First-principles data

Task: estimate the HSE06 result for Pb5SSe2Te2 (R3m).
Answer: theoretical E_gap 0.77 eV

Task: estimate the DD-RSH-CAM result for Bi2ScSbS6 (P1) (+2.4% [001] uniaxial strain, lateral dimensions fixed).
Answer: theoretical E_gap 2.50 eV

Q: What does DD-RSH-CAM give for KRbSb2S4 (C2) (under biaxial strain of +1.6% in the (001) plane)?
A: The theoretical E_gap is 3.14 eV.

Q: What does HSE06 give for Y2AsSe (Pmmn)?
A: The theoretical E_gap is 0.00 eV.

Task: estimate the DD-r²SCANH result for Al2BP3 (Imm2) (under biaxial strain of +1.5% in the (001) plane).
Answer: theoretical E_gap 1.63 eV

Task: estimate the HSE06 result for MgIn2SnO6 (R3) (+1% uniaxial strain along [1-100]).
Answer: theoretical E_gap 3.42 eV

Q: What does sX-LDA give for Pb2Sb2O4BrCl (Amm2)?
A: The theoretical E_gap is 2.53 eV.

Q: What does HSE06 give for MgCd3Hg2Te6 (P3m1) (+3.6% uniaxial strain along [1-100])?
A: The theoretical E_gap is 0.75 eV.

Task: estimate the r²SCAN+D3(BJ) result for ZnMg4S5 (I4/m).
Answer: theoretical E_gap 2.45 eV

Task: estimate the mBJ result for SnGeSeTe (R3m) (+3% biaxial strain in the (0001) plane, other dimensions held).
Answer: theoretical E_gap 0.82 eV

Task: estimate the HSE06 result for WVGe (P-62m).
Answer: theoretical E_gap 0.00 eV

Task: estimate the HSE06 result for ScLaNa2Te4 (P2/m).
Answer: theoretical E_gap 1.73 eV